Simulation summary

With the Bethe-Salpeter equation for an X-ray absorption spectrum (on r2SCAN's bands), we obtain for HCN (formonitrile) (No. 44) a BSE absorption cross-section at the first N K-edge peak of 10.502 Mb.
With the Bethe-Salpeter equation for an X-ray absorption spectrum (on r2SCAN's bands), we obtain for CNBr (Pmmn) a BSE absorption cross-section at the first N K-edge peak of 10.224 Mb.